Formula  Space group  Method  Result
Rb3TlAs2 (rubidium thallium arsenide)  Ibam, orthorhombic  r2SCAN+rVV10  volume 36.9 Å³/atom
SiC: 4H-SiC with 1 O added, and 2 C and 1 Si removed, in charge state +2, structure adda8d  -  Ours   (PBEsol)  energy from the start -2.46 eV